Simulation summary

LDA gives a S_O center (next to 4 Y) in rhombohedral TaY6O12 (space group R-3, No. 148) (doped with 8.33% sulfur) a DOS within ~0.4 eV of EF of 0.180 states/eV per atom.
HSE06 gives a Na_Zr center (14-fold site) in hexagonal Ga4Zr5 (space group P6_3/mcm, No. 193) (1/20 substitution) a DOS within ~0.4 eV of EF of 0.669 states/eV per atom.
PBEsol gives rhombohedral CuPt2(0001) surface (space group R-3m, No. 166) (13.2 Å thin film) a DOS within ~0.2 eV of EF of 1.023 states/eV per atom.
r2SCAN predicts that tetragonal Mn5Ta4Ti(110) surface (space group P4/mmm, No. 123) (6.4 Å thin film) (remark: doubtful) has a magnetic moment per atom of 0.64 Bohr magnetons per atom.